LAK on r2SCAN geometries run on non-crystalline InGaZnO4, Zn atom (bonded to 4 O; 2.63 Å from the defect) at an O vacancy holding two H (charge +2; as one H on metal and a hydroxyl; the missing O was bonded to 1 In, 1 Ga and 1 Zn; nearest metals Ga at 1.8 Å, In at 2.4 Å, Zn at 2.5 Å, Zn at 3.0 Å and Ga at 3.6 Å) (remark: such values missed their lab check; a learned potential made the glass; the sign means little, as η is near 1) finished: C_Q(⁶⁷Zn) = -12.4 MHz